indium aluminum phosphide InAlP2 [#115], Pt incorporated on the In sublattice (Pt_In) by r2SCAN (remark: the spin is unsure) -> number of unpaired electrons per defect of charge +2 1, number of unpaired electrons per defect of charge +1 0.0, number of unpaired electrons per defect of charge 0 1, number of unpaired electrons per defect of charge -2 1, Pt site-projected magnetic moment inside the PAW augmentation sphere, defect charge +2 0.26 μ_B, Pt site-projected magnetic moment inside the PAW augmentation sphere, defect charge 0 0.28 μ_B
antipolar orthorhombic (Pbca) HfO2 with Gd on 12.5% of the cation sites and compensating vacancies on 3.12% of the O sites, clamped to the polar phase's (001) plane at 0% biaxial strain, in its own lowest orientation, one quasi-random Hf28Gd4O62 cell by PBEsol (remark: not checked against measurements) -> min(apc, bpc, cpc) 5.063 Å, intermediate pseudocubic lattice constant 5.108 Å, long-axis lattice parameter of the pseudocubic cell 5.250 Å
rutile GeO2, clean (110) surface, ordered monolayer of C6H6O (R-OH → RO* + H*, R = phenyl, H* on a surface anion) by optB88-vdW on rev-vdW-DF2 geometries (remark: this kind of calculation missed its lab check; sensitive to the slab's thickness; at one density or more, protons moved, so the layer isn't quite the equation's product) -> energetically most favorable coverage on a per-molecule basis (out of 2.8, 3.74 and 4.2) 2.80 molecules/nm²
reaction AlH(CH3)2* → Al(CH3)2* + H* on Al-terminated Al3Ti(110) precovered with 3.6 N(CH3)2 per nm², 1.4 nm² cell by RPBE//rev-vdW-DF2 (remark: this method puts whole depositions too far uphill; the layer rearranges into a higher form than its reference, and a lower one may exist; an adsorbed state may be short-lived; it may split as it lands) -> ΔrE for separately adsorbed species -0.07 eV